Calculated properties

compound	space group	system	method	electron affinity [eV]
zinc tungsten oxide (ZnWO4)	P21/c, no. 14	(010)-oriented surface, d_slab = 4.7 Å	r2SCAN+SOC	4.24